Simulation summary

Task: estimate the DFT-r2SCAN result for cleavage along a (111) plane decorated with H interstitials in cubic Al (space group Fm-3m) (Γ_H = 14.52 nm⁻² (1 per primitive 2D cell), cell charge q = 0, cleavage between atomic planes spaced by 2.30 Å, pre-cleavage state with H in the host) (remark: the guests by themselves already part the crystal).
Answer: Bader charge on H -0.75 e, d_min(H-Al) 1.77 Å and length increase ΔL perpendicular to the sheet 1.45 Å

Task: estimate the DFT-r2SCAN result for one H atom captured in an O vacancy in a-InGaZnO_x (In:Ga:Zn = 1:4:1) (Ga–H–Ga bridge in charge state 0, bonds of 1.60 and 2.07 Å, min. H···O separation 2.62 Å) (remark: a learned potential made the glass).
Answer: Bader charge on H -0.39 e

Task: estimate the DFT-r2SCAN result for one H atom captured by and sitting in an O vacancy of amorphous InGaZnO4 (Zn–H–Zn bridge in charge state 0, bonds of 1.70 and 1.86 Å, min. H···O separation 2.69 Å) (remark: a learned potential made the glass).
Answer: Bader charge on H -0.48 e

Q: What does DFT-r2SCAN give for the H–vacancy complex in hexagonal Ti (space group P63/mmc) (H coordinated by 5 Ti)?
A: The Bader charge on H is -0.75 e and the QTAIM atomic basin volume of H is 6.8 Å^3.